- SnVS<sub>3</sub>Se in Ima2, Cl<sub>Se</sub>, 25% Cl: HISS total magnetization of the cell 5.002 μ_B, maximum site-projected spin moment 1.820 μ_B
- PdSiS3 in C2/m, Au substituting for Pd, 1 in 6: GGA-PBEsol (remark: doubtful) total magnetization of the cell 0.000 μ_B, maximum site-projected spin moment 0.000 μ_B
- Mg3Zn3Se4Te2 in P3m1, Bi substituting for Te (site 1 of 2), 1 in 6: r2SCAN meta-GGA (remark: doubtful: the moment doesn't fit the electron count, so bands are partly filled on this k-mesh) total magnetization of the cell 0.556 μ_B, maximum site-projected spin moment 0.120 μ_B
- Cd<sub>5</sub>MgS<sub>2</sub>Se<sub>4</sub> in R3, As<sub>Se</sub> (next to 3 Cd and 1 Mg), 1 in 8: vdW-DF2 (remark: doubtful: the moment doesn't fit the electron count, so bands are partly filled on this k-mesh) total magnetization of the cell 0.779 μ_B, maximum site-projected spin moment 0.193 μ_B
- α-Zn<sub>2</sub>SiO<sub>4</sub>, Au<sub>Zn</sub> (site 1 of 2), 1 in 12: r2SCAN meta-GGA total magnetization of the cell 1 μ_B, maximum site-projected spin moment 0.362 μ_B
- Li3VOF5 in P1, neutral F vacancy (site 3 of 5), 30-atom cell: GGA-PBEsol total magnetization of the cell 4 μ_B, maximum site-projected spin moment 1.181 μ_B
- ordered Mg<sub>0.5</sub>Cd<sub>0.5</sub>Se<sub>0.75</sub>Te<sub>0.25</sub> in R3m, Bi<sub>Te</sub>, 1 in 4: r²SCAN+D4 (remark: doubtful: the moment doesn't fit the electron count, so bands are partly filled on this k-mesh) total magnetization of the cell 0.778 μ_B, maximum site-projected spin moment 0.236 μ_B
- AuOCl in R-3, H<sub>O</sub>, 1 in 12: N12 total magnetization of the cell 1 μ_B, maximum site-projected spin moment 0.219 μ_B
- GeO<sub>2</sub> in Ama2, P<sub>O</sub> (site 2 of 3), 1 in 24: DFT-LDA total magnetization of the cell 1 μ_B, maximum site-projected spin moment 0.916 μ_B
- RbCaH3 in Pm-3m, Y substituting for Ca, 1 in 8: HSE06 hybrid DFT (remark: doubtful) total magnetization of the cell 0.250 μ_B, maximum site-projected spin moment 0.085 μ_B
- thortveitite-type In<sub>2</sub>Si<sub>2</sub>O<sub>7</sub>, Ga<sub>Si</sub>, 1 in 8: r²SCAN+rVV10 total magnetization of the cell 1 μ_B, maximum site-projected spin moment 0.374 μ_B
- Sc4Cu4PO7 in P-3m1, far pair: r2SCAN meta-GGA total magnetization of the cell 2 μ_B, maximum site-projected spin moment 0.239 μ_B, pair binding energy (negative = bound) 0.227 eV
- TiBa<sub>2</sub>Se<sub>4</sub> in P2<sub>1</sub>/m, V<sub>Se</sub> (q = 0) (site 2 of 3), 28-atom cell: r²SCAN+D3(BJ)-ATM total magnetization of the cell 2 μ_B, maximum site-projected spin moment 1.141 μ_B
- Al<sub>2</sub>ZnSe<sub>3</sub>Te in P1, Cu<sub>Zn</sub>, 1 in 5: GGA-PBEsol (remark: doubtful: the moment doesn't fit the electron count, so bands are partly filled on this k-mesh) total magnetization of the cell 0.815 μ_B, maximum site-projected spin moment 0.157 μ_B
- In<sub>2</sub>YRbCl<sub>6</sub> in R3, Y<sub>i</sub> (q = 0), 30-atom cell: AM05 total magnetization of the cell 1 μ_B, maximum site-projected spin moment 0.436 μ_B
- Sr2MnTe2F2 in P-4m2, Cr substituting for Mn, 1 in 4: vdW-DF2 total magnetization of the cell 1 μ_B, maximum site-projected spin moment 4.231 μ_B
- h-BN in P6<sub>3</sub>/mmc, Pb<sub>B</sub>, 1 in 24: rVV10 total magnetization of the cell 1 μ_B, maximum site-projected spin moment 0.153 μ_B
- CsK2CoO2 in I4/mmm, neutral Cs vacancy, 30-atom cell: r²SCAN+rVV10 total magnetization of the cell 11 μ_B, maximum site-projected spin moment 1.881 μ_B
- fergusonite-type europium orthotantalate, neutral Ta vacancy defect ($\mathrm{v_{Ta}}$), 24-atom cell: HSE06 hybrid DFT total magnetization of the cell 19 μ_B, maximum site-projected spin moment 5.924 μ_B
- InS, Sn<sub>In</sub> in a sheet, 1 in 18: HSE06 hybrid DFT (remark: doubtful) total magnetization of the cell 1 μ_B
- ordered Ga<sub>0.75</sub>Al<sub>0.25</sub>Sb in C222<sub>1</sub>, Ga<sub>Sb</sub> (q = 0) (next to 2 Al and 2 Ga), 32-atom cell: r²SCAN+D3(BJ)-ATM (remark: doubtful: the moment doesn't fit the electron count, so bands are partly filled on this k-mesh) total magnetization of the cell 0.887 μ_B, maximum site-projected spin moment 0.109 μ_B
- GaPd<sub>14</sub>Cr in P4/mmm, B<sub>i</sub> (q = 0), 32-atom cell: HSE12 (remark: doubtful) total magnetization of the cell 2.904 μ_B
- Zr2Ti2Cr3N7 in R3m, C substituting for N (site 1 of 7), 14.3% C: HSE06 hybrid DFT total magnetization of the cell 7.832 μ_B, maximum site-projected spin moment 2.637 μ_B
- H3CuZnO3Cl in P21/m, neutral O vacancy (site 1 of 2), 36-atom cell: PBEsol+U total magnetization of the cell 2 μ_B, maximum site-projected spin moment 0.677 μ_B
- ordered MgSiP<sub>0.5</sub>As<sub>1.5</sub> in C2, Ge<sub>P</sub>, 1 in 4: GGA-PBEsol total magnetization of the cell 1 μ_B, maximum site-projected spin moment 0.210 μ_B
- CsNaTiO3 in Cmcm, H substituting for O (6-fold site), 1 in 18: r²SCAN+D3(BJ)-ATM total magnetization of the cell 1 μ_B, maximum site-projected spin moment 0.637 μ_B
- OsLaRa<sub>2</sub>O<sub>6</sub> in Fm-3m, V<sub>Ra</sub> (q = 0), 30-atom cell: r2SCAN meta-GGA (remark: not the ground state) total magnetization of the cell 7 μ_B, maximum site-projected spin moment 1.407 μ_B
- CrKS<sub>2</sub> in R3m, Pt<sub>Cr</sub>, 1 in 7: GGA-PBEsol total magnetization of the cell 17 μ_B, maximum site-projected spin moment 2.760 μ_B
- α-Ga<sub>2</sub>O<sub>3</sub> in R-3c, W<sub>Ga</sub>, 1 in 16: r²SCAN+rVV10 total magnetization of the cell 2.926 μ_B, maximum site-projected spin moment 2.220 μ_B
- In2GaAlSb4 in P-4m2, Cd substituting for In (site 2 of 3), 1 in 8: r2SCAN meta-GGA (remark: doubtful) total magnetization of the cell 0.407 μ_B, maximum site-projected spin moment 0.047 μ_B
- wurtzite BeO in P63mc, P substituting for O, 4.17% P: r²SCAN-L total magnetization of the cell 1 μ_B, maximum site-projected spin moment 0.321 μ_B
- CuLi<sub>6</sub>B<sub>4</sub>O<sub>10</sub> in P1, V<sub>Li</sub> (q = 0) (site 2 of 6), 42-atom cell: r2SCAN meta-GGA total magnetization of the cell 1 μ_B, maximum site-projected spin moment 0.672 μ_B